K2Ba2BiSb (P-4m2), 1 + 1 superlattice by B1WC -> calculated E_gap 1.56 eV